Computed values

Y4Mg3Ru2 (P2/m); DFT-r2SCAN; bulk modulus: 50 GPa